Computed values

Calculations on Ta on Si's site in β-Si3N4 (space group P63/m) (in its lowest form at each charge) with HSE (remark: the supercell may bias an open shell's anisotropy; not checked against measurements) yield a Fermi level above E_V at which the stable charge state changes between +1 and 0, for a hydrostatic volume change of -1.5% of 3.112 eV, a Fermi level above E_V at which the stable charge state changes between +1 and 0, for a hydrostatic volume change of +1.5% of 3.053 eV, a CTL (+1/0) referenced to the valence band edge, -2% in-plane biaxial strain on (001) of 3.088 eV, a CTL (+1/0) referenced to the valence band edge, +2% in-plane biaxial strain on (001) of 3.104 eV, a Fermi level above E_V at which the stable charge state changes between +1 and 0, for the lowest-energy defect orientation at -1% strain under uniaxial stress along [100] of 3.054 eV and a Fermi level above E_V at which the stable charge state changes between +1 and 0, for the lowest-energy defect orientation at +1% strain under uniaxial stress along [100] of 3.065 eV. With r2SCAN+rVV10, we obtain for a top Al atom (originally bonded to 5 F) carrying 3 Me2amd (the surface has 3 F fewer; Me2amd = N,N'-dimethylacetamidinate) on fivefold-coordinated site on the α-AlF3 (01-12) surface (1.92 nm² cell) (remark: a state may be metastable) a net Bader charge on the Al atom of 2.58 e, a total Bader charge of the ligands of -2.35 e, an outward displacement of the Al atom of 1.85 Å, a shortest Al–surface bond length of 1.77 Å and a residual coordination number of the Al atom to the surface of 2. With r2SCAN+rVV10, we obtain for polar orthorhombic Hf0.5Zr0.5O2 (space group 29) with cation-site Ca at 6.25% and compensating O vacancies on 3.12% of the O sublattice (stress-free, one quasi-random Hf15Zr15Ca2O62 cell) (remark: not checked against measurements) a calculated band gap (counting any defect levels) of 3.96 eV. With r²SCAN, we obtain for interstitial oxygen at the (103)/[010] symmetric tilt boundary in WSi2 (C11b structure) (one solute atom per 1.00 nm²) (remark: not checked against measurements) a segregation energy of the most favorable segregation site, with respect to an interstitial site in bulk WSi2 (negative for binding) of -1.55 eV. With PBE0-D3(BJ)/SMD//B3LYP-D4, we obtain for the aqueous cleavage of the Ge-H bond of GeH3-H by HF (3 further explicit waters, etchant at 1 mol/L, direct path with no adduct) (remark: this method missed its lab check; the change with temperature is unreliable; ωB97M-V's barriers for Ge and SiGe are far above those from measured etch rates) a log10(k_Eyring/s⁻¹) per bond at 80 °C with 1 mol/L etchant of -8.4. Calculations on dissolved Co in V2N (space group P-31m) (rich limits set by the pure elements or spontaneous vacancies, ignoring other compounds) with optB86b-vdW on r2SCAN geometries (remark: not checked against measurements) yield an equilibrium activation energy for diffusion by the interstitial mechanism, relative to its most stable site (V-rich limit) of 2.95 eV and an equilibrium activation energy for diffusion by the interstitial mechanism, relative to its most stable site (N-rich limit) of 4.59 eV. Calculations on initially bare Mo(110), after adsorbing 14.3 N per nm² (0.84 nm² cell) with r2SCAN+rVV10 (remark: a rebuilt layer, which a real surface needn't reach) yield a ⟨q_Bader⟩, added N, CN_Mo = 3 of -1.25 e and an average N–Mo distance for added N with 3 bonded Mo neighbours of 1.974 Å. With PBEsol ΔSCF on r2SCAN+rVV10 geometries, we obtain for an N atom (bonded to 2 C and Al) of intact adsorbed Al(NMe2)3 on α-cristobalite SiO2(101) with 4.9 single silanols per nm² (coverage 0.61 per nm²) (remark: not checked against measurements; at best metastable, as a reacted form is lower) a N 1s core-level shift (CLS) with respect to nitrogen bonded to 2 C and one Al in the free tris(dimethylamido)aluminium molecule of -0.20 eV. With HSE06 (partly with r2SCAN force constants) + T-matrix and Boltzmann transport, we obtain for Ge substituting for In in InAs (charge +1, no free-carrier scattering) (remark: the same calculation in r2SCAN missed its lab check on dopants that give free carriers; the defect's scattering is probably a little low) a defect density threshold for 10% suppression of κ_ph at room temperature of 3.6e+19 per cm³ and a defect density threshold for 50% suppression of κ_ph at room temperature of 6.7e+20 per cm³. With HSE, we obtain for Fe substituting for Si in Si2N2O (space group Cmc21) (in its lowest form at each charge) (remark: the supercell may bias an open shell's anisotropy; not checked against measurements) a change in defect formation energy at -1.5% volumetric strain under hydrostatic deformation, charge state -2, Fermi level at the VBM of 203 meV, a change in defect formation energy at +1.5% volumetric strain under hydrostatic deformation, charge state -2, Fermi level at the VBM of -209 meV, a ΔE_form (-2% biaxial strain, (001) plane, q = -2, E_F at VBM) of 473 meV, a ΔE_form (+2% biaxial strain, (001) plane, q = -2, E_F at VBM) of -541 meV, a ΔE_f (q = -2, E_F = E_VBM) at -1% strain under uniaxial stress along [100] of 133 meV and a ΔE_f (q = -2, E_F = E_VBM) at +1% strain under uniaxial stress along [100] of -150 meV. Calculations on H2O adsorbed on F-terminated Si(111), with one F on each top Si atom (coverage 0.87 per nm², intact) with CCSD(T)-corrected RPA+rSE//r2SCAN+rVV10 (remark: not checked against measurements; an idealized termination) yield an electronic adsorption energy ΔE_ads, exothermic negative of -0.20 eV. With ωB97M(2)//PBE0-D3(BJ), we obtain for gaseous Al(CH3CH(CH2)CH3)3 (10 Pa in 100 Pa of N2) (remark: not checked against measurements) a common logarithm of the equilibrium monomer content at 100 °C, as a fraction of formula units of 0.0, a common logarithm of the equilibrium monomer content at 200 °C, as a fraction of formula units of 0.0, a common logarithm of the equilibrium monomer content at 300 °C, as a fraction of formula units of 0.0 and a common logarithm of the equilibrium monomer content at 400 °C, as a fraction of formula units of 0.0. Calculations on CO2 adsorbed on Rh(111) precovered with 6.0 CO per nm² (1.01 nm² cell) with rev-vdW-DF2 (remark: this method missed its lab check on clean surfaces) yield an adsorbate binding energy (negative = attractive) of -0.31 eV and a coverage-induced change in adsorption energy from the clean surface (positive if weaker) of -0.14 eV. Calculations on a C atom (bonded to O and 2 C, and to Si of the surface) of intact adsorbed hexafluoroacetylacetone (enol) on clean (001) face of TiSi2 in the C54 structure (coverage 0.64 per nm²) with PBEsol ΔSCF on r2SCAN+rVV10 geometries (remark: not checked against measurements; the thin slab distorts; the surface is metastable, as it has a lower form) yield a core-level C 1s binding-energy shift (relative to C bonded to O and 2 C in gaseous Hhfac, 1.31, 1.36 and 1.52 Å from its heavy neighbours, after adding the adsorbate-free surface's work function) of -3.54 eV. Calculations on the breakup of the free negative ion ZrHCl2⁻ into ZrCl2⁻ and H fragments with ωB97M-V//ωB97X-D3(BJ) (remark: not checked against measurements; a ground state's spin is unsure) yield an E_diss at 0 K of 2.86 eV. With LAK on r2SCAN geometries, we obtain for an O atom (bonded to 2 Ga and 1 Zn; 3.01 Å from the defect) at an O vacancy (charge 0; the missing O was bonded to 2 Ga and 1 Zn; nearest metals Ga at 1.6 Å, Ga at 1.6 Å, Zn at 2.0 Å, Zn at 3.8 Å and In at 3.8 Å) in amorphous InGaZnO4 (remark: such values missed their lab check; a learned potential made the glass) a C_Q (e²qQ/h) of ¹⁷O of 3.87 MHz. With PBEsol on HSE06 geometries, we obtain for an O vacancy with added 2 F (charge 0; 1.5 Å into the amorphous InGaZnO4 from the interface; nearest its centre are F at 1.0 Å, Zn at 1.5 Å and F at 1.7 Å) in a stack of bilayer model 2 of a-SiO2 on top of a-InGaZnO4 (remark: atoms' shifts narrowly missed their lab check; one small model of the interface; includes a wider rearrangement of the stack) a defect-induced In 3d BE shift in the initial-state approximation (one atom, 3.5 Å from the defect center) of 0.26 eV, a defect-induced O 1s BE shift in the initial-state approximation (one atom, 3.7 Å from the defect center) of 0.19 eV, a defect-induced O 1s BE shift in the initial-state approximation (one atom, 4.0 Å from the defect center) of 0.17 eV, a defect-induced Zn 2p BE shift in the initial-state approximation (one atom, 4.1 Å from the defect center) of -0.17 eV, a defect-induced O 1s BE shift in the initial-state approximation (one atom, 4.4 Å from the defect center) of 0.23 eV and a defect-induced Ga 2p BE shift in the initial-state approximation (one atom, 4.6 Å from the defect center) of -0.20 eV. Calculations on an interface-adjacent O vacancy for o-Hf0.5Zr0.5O2(100) on a-SiO2 (1.8 Å into the orthorhombic Hf0.5Zr0.5O2 from interface 2, total charge +1, reaction: H in the O vacancy → the vacancy + H on a nearby anion) with r2SCAN + harmonic transition-state theory (remark: one path at one site in one model; an end point may not be fully relaxed; the path dips below its start; only H's modes are counted; no tunnelling; not checked against measurements) yield a KIE (k_H/k_D) of the forward reaction at 125 °C of 1.7 and a KIE (k_H/k_D) of the forward reaction at 400 °C of 1.5. Calculations on C15 TaV2 (r2SCAN structure) with HSE06 + Boltzmann transport with a constant mean free path (remark: not checked against measurements) yield a [ρ(B) − ρ(0)]/ρ(0) (orbital, B ⊥ J, mean of three axes, Bλ = 100 T nm) of 3.4 %, a [ρ(B) − ρ(0)]/ρ(0) (orbital, B ⊥ J, mean of three axes, Bλ = 1000 T nm) of 69 %, an ordinary (orbital) longitudinal magnetoresistance averaged over three axes at a field–mean-free-path product of 100 T nm of 1.4 % and an ordinary (orbital) longitudinal magnetoresistance averaged over three axes at a field–mean-free-path product of 1000 T nm of 18 %. With r2SCAN+rVV10, we obtain for a 5-layer stack of WS2 in AbA CaC AbA BcB CbC stacking (sites lettered from the bottom, anions in capitals) an interlayer gap d between layers 1 and 2 from the bottom, measured between facing atomic planes of 3.130 Å, an interlayer gap d between layers 2 and 3 from the bottom, measured between facing atomic planes of 3.120 Å, an interlayer gap d between layers 3 and 4 from the bottom, measured between facing atomic planes of 3.119 Å and an interlayer gap d between layers 4 and 5 from the bottom, measured between facing atomic planes of 3.136 Å. With ωB97M-V//ωB97X-D3(BJ), we obtain for the gas-phase silylation MoH2Cp2 + Si2H6 → MoH(SiH3)Cp2 + SiH4 (remark: not checked against measurements) a ΔH_rxn at 298 K of -44.9 kJ/mol, a Gibbs free energy of reaction at 100 °C and 1 bar of -36.6 kJ/mol, a Gibbs free energy of reaction at 200 °C and 1 bar of -34.1 kJ/mol, a Gibbs free energy of reaction at 300 °C and 1 bar of -31.5 kJ/mol and a Gibbs free energy of reaction at 400 °C and 1 bar of -28.8 kJ/mol. Calculations on a 4-atom Mo cluster on bare Si0.5Ge0.5(100), with buckled dimers (p(2×2)) (lowest form found, unreacted with the surface) with rev-vdW-DF2 (remark: the same calculation in r2SCAN+rVV10 missed its lab check; may include a change of the surface itself; an atom lies within the surface; a much lower form may have been missed; rests on an intact structure that is metastable against reacting with the surface; the flat form isn't level) yield a per-atom dissociation energy of the supported cluster into isolated adatoms of 0.83 eV, an energy required to detach a single atom from the cluster onto the bare surface as an isolated adatom of 1.00 eV, a ΔE per atom relative to bulk metal of 1.45 eV, an E_b = (E_slab + n E_atom − E_cluster/slab)/n of 5.31 eV and an energy cost of dividing into two surface-bound clusters with 2 and 2 atoms of 1.23 eV. With scalar-relativistic CCSD(T), we obtain for the O–Ag pair (neutral atoms, isolated) (lowest electronic state found, classical scattering by the repulsive part of the potential, by centre-of-mass energy) (remark: not checked against measurements) a momentum-transfer cross section at 100 eV of 2.76 Å², a momentum-transfer cross section at 300 eV of 1.64 Å², a momentum-transfer cross section at 1000 eV of 0.841 Å² and a momentum-transfer cross section at 3000 eV of 0.385 Å². With r2SCAN+rVV10, we obtain for 4-atom copper cluster on an unsupported MoS2 monolayer with one out of 16 upper-layer S atoms missing (lowest form found, unreacted with the surface) (remark: this method missed its lab check; each separated part has a vacancy of its own) a per-atom dissociation energy of the supported cluster into isolated adatoms of -0.20 eV, an energy required to detach a single atom from the cluster onto the bare surface as an isolated adatom of 0.06 eV and an energy cost of dividing into two surface-bound clusters with 2 and 2 atoms of 0.71 eV.